Simulation summary

beryllium- and hafnium-codoped wurtzite GaN, with 16.7% and 16.7% of cation sites occupied, respectively, 0 GPa, Ga32Be8Hf8N48 quasirandom supercell, single configuration, one polar domain / r2SCAN (remark: not checked against measurements) / e33: 1.80 C/m2 / e31: -0.46 C/m2 / e15: -0.15 C/m2 / effective piezoelectric stress coefficient e31,f of a clamped film: -1.22 C/m2
reaction MoHCp(CO)3* → MoHCp(CO)2* + CO* on Mo(110) precovered with 9.1 NH per nm², slab area 1.75 × 10⁻¹⁴ cm² per cell / rev-vdW-DF2 (remark: this method missed its lab check on clean surfaces' barriers; an adsorbed state may be short-lived; it may split as it lands; the layer has a lower arrangement that the search missed) / activation energy from the adsorbed reactant: 0.29 eV